Simulation summary

Cd2Mn3O8 [C2/m], (110) surface, 10.0 Å film by r2SCAN meta-GGA (remark: not the ground state) → ionisation energy 5.9 eV
titanium monoselenide (TiSe) [Pnma] by PET-OMat-S (machine-learned potential) → formation energy per atom -1.1 eV/atom; vs expt.: TiSe (phase not stated): formation enthalpy = -222 kJ/mol (298.15 K, provisional value, uncertainty 42 kJ/mol, phase homogeneity range uncertain, calorimetry)
zinc oxide (ZnO) [Pnma], (001) surface, 5.2 Å thick by HLE16 → E_vac − E_CBM 3.4 eV; vs expt.: ZnO (P63mc): electron affinity = 4.3 eV
(001) intermetallic Pt2NiCu3 surface [I41/amd], 16.5 Å thick by optPBE-vdW → work function 5.4 eV
TaNb2MoS8 (tantalum niobium molybdenum sulfide) [P-6m2], scandium on the tantalum site (Sc_Ta), 1/4 substitution by rVV10 (remark: doubtful) → M_tot per cell 2.929 μ_B
Hf4SnSe9Te [Cm] by DFT-LDA → density of states within about 0.4 eV of the Fermi energy 0.164 states/eV per atom
intermetallic Pt9ZnIn2 [P4/mmm], silver on the indium site (Ag_In), 1/4 substitution by r2SCAN meta-GGA → substitutional energy 1.9 eV
intermetallic Sc2Pd3Au4 [C2/m] by HSE12 → mean atomic volume 17 Å3/atom